Crystal & Symmetry & Case & Theory & Remark & Result \\
\hline
non-crystalline InGaZnO4 formed by cooling at 270 kelvin per picosecond & - & O atom (bonded to 3 In; 3.69 Å from the defect) at an O vacancy holding one H (charge -1; as H on metal; the missing O was bonded to 1 In, 1 Ga and 2 Zn; nearest metals Zn at 1.7 Å, Zn at 1.8 Å, Ga at 1.8 Å, In at 2.6 Å and Zn at 3.3 Å) & HSE06 on r2SCAN geometries & such values missed their lab check; a learned potential made the glass; it may ionize in a larger cell; metals trap two of the electrons, and in HSE06 such forms are almost never as stable as charge +1 & oxygen-17 quadrupolar coupling C_Q 5.06 MHz \\
initially bare TiN(100) in which 1.4 N per nm² have been substituted by O & - & reaction N(surface) + H2O(g) + 1/2 H2(g) → O(surface) + NH3(g), A = 0.71 nm² per surface cell & r2SCAN+rVV10 & not checked against measurements & mean energy of reaction for building up this coverage from zero -0.59 eV \\
one K atom on free-standing pristine monolayer 1H-MoS2 & - & at the transition state for passing through & r2SCAN+rVV10 & - & magnitude of z relative to the sheet midplane 0.00 Å; K Bader charge 0.60 e; μ_K (Hirshfeld) 0.04 μ_B; total spin moment of the cell 1 μ_B; nearest-neighbor K–Mo distance 2.27 Å; nearest-neighbor K–S distance 2.57 Å \\
AlN(0001), with NH2 on three in four of the top Al atoms and NH3 on the rest & - & bis(acetylacetonato)dicarbonylruthenium adsorbed, 1.00 nm² cell, gas at 10 Pa & transition-state theory on r2SCAN+rVV10 & not checked against measurements; crowded by its periodic images; the polar slab has an unscreened field & log10 of the fractional coverage of physisorbed or chemisorbed intact molecules in equilibrium with the gas at 250 °C, not counting reactions -8.9 \\
third intermediate in the aqueous cleavage of the Ge-O bond of Ge(OGeH3)(OH)2-OGeH3 (a cluster model of GeO2) by water & - & 3 further explicit waters, in pure water, associative path; at this point: adduct & ωB97M-V/SMD//B3LYP-D4 & - & Ge-O WBO (bond to leaving group) 0.37; charge of the central Ge in Knizia's intrinsic atomic orbital scheme 1.71 e; intrinsic atomic orbital (IAO) charge of the departing oxygen -0.78 e \\
bare (100)-oriented Si surface reconstructed into a p(2×2) pattern of tilted dimers & - & reaction BCl3 → BCl2* + Cl*, slab cell with a surface area of 1.18 nm² & r2SCAN+rVV10 & not checked against measurements & ΔE_rxn (separated reactants → adsorbed products) -2.37 eV \\
amorphous Si2N2O & - & reaction Si-O + HBr → Si-Br + H-O of one molecule with one Si-O bond, at one 1.63 Å bond picked for a low transition state and for a low product, with the attacked Si bonded to 3 O and 1 N, and the leaving O to 2 Si at an angle of 120° to the bond, in the product & r2SCAN+rVV10 & a learned potential made the glass; the attacked bond doesn't fully break & net atomic charge on the attacked Si (Bader) 3.10 e; Bader effective charge of the departing O atom -1.58 e; Bader effective charge of the Br atom originating from the molecule -0.66 e; Bader charge q(H) of the transferred atom 0.68 e \\
Cu2O & Pn-3m & Li on Cu's site & DD-RSH-CAM & - & nearest-neighbour Li–O distance, charge state 0 1.77 Å; Li off-site displacement, q = 0 0.01 Å \\